orthorhombic (Pca2_1) Hf₀.₅Zr₀.₅O₂(001) ferroelectric capacitor with O-terminated RuO₂(100) electrodes at zero bias, 8 cation planes thick, ordered alloy, rutile RuO2 strained to fit the film, abrupt single-domain model, polarization counted from cubic fluorite, with 1 O removed for each outermost cation at its top interface
functional: PBEsol on r2SCAN+rVV10 geometries
remark: not checked against measurements; an electrode reconstructed; an energy is sensitive to spin
energy difference between polarization states (up minus down): 0.27 J m-2

shorted MIM capacitor with a wurtzite AlN(0001) dielectric and Pt(111) electrodes, 8 cation planes thick, fcc Pt strained to fit the film, single domain, with 1/3 O added for each outermost cation at its top interface
functional: PBEsol with a finer k-mesh on r2SCAN+rVV10 geometries
remark: not checked against measurements; an electrode reconstructed; an interface reacted
energy difference between polarization states (up minus down): 0.49 J m-2

ferroelectric Pca2_1 ZrO₂(001) film sandwiched between W(110) electrodes under short-circuit conditions, 8 cation planes thick, bcc W strained to fit the film, abrupt single-domain model, polarization counted from cubic fluorite, with 1/2 O removed for each outermost cation at its top interface
functional: PBEsol with a finer k-mesh on r2SCAN+rVV10 geometries
remark: not checked against measurements
energy difference between polarization states (up minus down): 0.17 J m-2

ferroelectric Pca2_1 Hf₀.₅Zr₀.₅O₂(001) film sandwiched between W(110) electrodes under short-circuit conditions, 8 cation planes thick, ordered alloy, bcc W strained to fit the film, abrupt single-domain model, polarization counted from cubic fluorite, with Sr in place of all the outermost cations and 1 O removed for each outermost cation at its top interface
functional: r2SCAN+rVV10
remark: not checked against measurements; an energy is sensitive to the k-mesh
energy difference between polarization states (up minus down): -0.16 J m-2

capacitor at V = 0 (film: wurtzite Al₀.₆₇Sc₀.₃₃N (0001), both electrodes: TiN (111) with Ti termination), 8 cation planes thick, ordered alloy with zigzag chains of the rarer cation, rock-salt TiN strained to fit the film, single domain, with Y in place of all the outermost cations at its top interface
functional: RPBE on r2SCAN+rVV10 geometries
remark: not checked against measurements; the electrode is strained by up to 5.6%; an interface reacted
energy difference between polarization states (up minus down): 0.62 J m-2

shorted capacitor of wurtzite Al₀.₆₇Sc₀.₃₃N (0001) on W(110) and under Al(111), 8 cation planes thick, ordered alloy with zigzag chains of the rarer cation, bcc W and fcc Al strained to fit the film, abrupt single-domain model
functional: PBEsol with a finer k-mesh on r2SCAN+rVV10 geometries
remark: not checked against measurements; an electrode reconstructed
energy difference between polarization states (up minus down): 0.23 J m-2